Computed values

With MACE-MPA-0 (machine-learned potential), we obtain for Ni₅CuSb₂ [R-3m] (R-3m ordered phase, 50% dissimilar pairs) a total energy minus that of the R-3m configuration in which 100% of pairs are unlike of 86.20 meV/atom.
With r2SCAN meta-GGA, we obtain for FeCu₂Al₄ [R3m] (R3m ordered phase, 75% dissimilar pairs) a total energy minus that of the R-3m configuration in which 100% of pairs are unlike of 43.36 meV/atom.
Calculations on TiW2Mo4Al [R3m] (R3m order with 75% unlike pairs) with optB88-vdW (remark: doubtful: it includes the strain energy of another functional's geometry) yield a total energy minus that of the R-3m configuration in which 100% of pairs are unlike of 5.625 meV/atom.